Computed values

- SnZrSi2O7 in C2: hybrid DFT (HSE06) Si-site bond length averaged over the 4 nearest neighbours 1.633 Å
- Au2SiS3 in Cc: DFT (PBEsol) Si-site bond length averaged over the 4 nearest neighbours 2.161 Å